Ba2Pd2Sn (C2/c), (20-1) surface by r2SCAN → E_surf 0.61 J m⁻²